Computed values

Compound; Space group; Method; Total magnetic moment per atom [Bohr magnetons per atom]
Ba2FeTiO6; I4/mmm; r²SCAN; 0.00